Simulation summary

crystal & symmetry & case & functional & remark & result \\
\hline
pristine (010) facet of Pnma NiSi (smallest lattice constant b) & - & S atom (bonded to 2 H, and to 2 Ni of the surface) of intact adsorbed H2S, areal coverage of 0.89 per square nanometer & r²SCAN+rVV10 & the thin slab distorts; the surface is metastable, as it has a lower form; at best metastable, as a reacted form is lower; a bond of the surface opens & shortest bond length S-H 1.35 Å; longest bond length S-H 1.36 Å; shortest bond length S-Ni (to the surface) 2.17 Å; longest bond length S-Ni (to the surface) 2.19 Å; height above the adsorbate-free surface's top heavy atom 1.7 Å \\
gas-phase reaction AlH → Al + H & - & - & a collision-limit estimate on ωB97M(2)//PBE0-D3(BJ) & not checked against measurements & log10 of an upper bound on the high-pressure rate constant in s⁻¹ (200 °C) -18.0; log10 of an upper bound on the high-pressure rate constant in s⁻¹ (300 °C) -12.2; log10 of an upper bound on the high-pressure rate constant in s⁻¹ (400 °C) -8.0 \\
gaseous LaH(NHMe)2 & - & name: hydridobis(methylamido)lanthanum & ωB97M-V//ωB97X-D3(BJ) & - & N 2p share of the orbital emptied by vertical ionization 79 %; H 1s share of the orbital emptied by vertical ionization 10 %; La 5d share of the orbital emptied by vertical ionization 7 %; root-mean-square radius of the orbital emptied by vertical ionization 1.7 Å \\
reaction GaS(g) → Ga(g) + S(g) & - & - & PBE0-D3(BJ)//ωB97X-D3(BJ) & not checked against measurements & bond dissociation energy at 0 K 3.61 eV \\
the gas-phase dissociative electron attachment e⁻ + MoF5(NHMe) → MoF5 + NHMe⁻ & - & - & r²SCAN-D4//ωB97X-D3(BJ) & not checked against measurements & thermochemical threshold energy at 0 K 2.14 eV \\
5-layer stack of BN in Ab Ca Ab Bc Ca stacking & - & stacking listed bottom to top, anions in uppercase & optB86b-vdW & not checked against measurements & theoretical band gap 4.08 eV \\
clean Ru(0001) & - & C atom (in C12H10Mo; bonded to H, 2 C and Mo; one of 7 alike) of reacted Mo(C6H6)2 (split into C12H10Mo (on Ru) and 2 × H (on Ru)), areal coverage of 0.99 per square nanometer & r²SCAN on r²SCAN+rVV10 geometries & other products may be lower & Bader charge of C (ground state) -0.18 e; Bader charge of C (with the core hole, counting its charge) -1.26 e; adsorbate's gain of Bader electrons with the core hole (which overstates the charge transfer) 0.89; range of the initial-state C 1s shifts over the like atoms (highest less lowest) 0.43 eV \\
XeF₂ adsorbed on the clean W(110) surface & - & coverage 0.88 per nm², reacted: split into Xe (on W) and 2 × F (on W), 2 Xe-F bonds opened & r²SCAN+rVV10 & - & shortest bond from adsorbate Xe to surface W 3.39 Å; shortest bond from adsorbate F to surface W 2.11 Å \\
gas-phase CH₃OH activation by CuCl through oxidative addition to yield CuH(CH₃O)Cl & - & - & PBE0-D3(BJ)//ωB97X-D3(BJ) & the same calculation in ωB97M-V missed its lab check on activation energies & activation enthalpy at 298 K (from separated reactants, triplet path) 244.8 kJ/mol \\
gaseous TaF5(OMe2) & - & name: (dimethyl ether)pentafluorotantalum & ωB97X-D3(BJ) & - & shortest Ta-F distance (center to ligand) 1.852 Å; longest Ta-F distance (center to ligand) 1.887 Å; Ta-O distance 2.228 Å; smallest F-Ta-F angle 88 degrees; largest F-Ta-F angle 164 degrees; smallest F-Ta-O angle 82 degrees \\
amorphous Ga-Zn-O with Ga:Zn = 2:1 & - & O atom (neighbours Ga at 1.89 Å (which has 4 O), Ga at 1.90 Å (3 O), Ga at 2.05 Å (6 O), Ga at 2.34 Å (5 O); 3.51 Å from the defect) at an O vacancy holding one H (charge 0; as H on metal; the missing O was bonded to 3 Ga; nearest metals Ga at 1.6 Å, Ga at 2.1 Å, Ga at 2.1 Å, Zn at 3.4 Å and Ga at 3.5 Å) & LAK on r²SCAN geometries & not checked against measurements; a learned potential made the glass; this form is never the stable one in HSE06 & isotropic ¹⁷O hyperfine coupling -41.1 MHz; principal ¹⁷O hyperfine value (smallest in size) -32.7 MHz; principal ¹⁷O hyperfine value (middle in size) -32.8 MHz; principal ¹⁷O hyperfine value (largest in size) -57.9 MHz \\
Cu & Fm-3m & cleavage through a sheet of La on Cu sites in the (111) plane, 4.52 La per nm² or 1 per 4 primitive cells of the plane, neutral cell, cut between atomic planes 2.06 Å apart & r²SCAN & the guests by themselves already part the crystal & rigid separation energy (at a rigid opening of 2.2 Å) 1.207 J/m²; rigid separation energy (rigidly separated, far apart) 1.696 J/m² \\